Simulation summary

According to transition-state theory on r²SCAN+rVV10, (cyclopentadienyl)tris(dimethylamido)hafnium adsorbed on a full inhibitor layer of pyrrole (bound by pyrrole → C4H4N* + ½ H2; 4.7 per nm²) on bare (110) face of tungsten (cell footprint 1.48 nm²) (remark: not checked against measurements; with estimated vibrations) has an Arrhenius activation energy E$_{a}$,des for desorption of the intact molecule, T = 250 °C of 0.95 eV, a log10 of the attempt frequency for molecular desorption in s⁻¹ at 250 °C of 19.1, a common logarithm of k$_{des}$ in s⁻¹ for the molecularly adsorbed species leaving intact at 150 °C of 7.8, a common logarithm of k$_{des}$ in s⁻¹ for the molecularly adsorbed species leaving intact at 250 °C of 10.0 and a common logarithm of k$_{des}$ in s⁻¹ for the molecularly adsorbed species leaving intact at 350 °C of 11.4.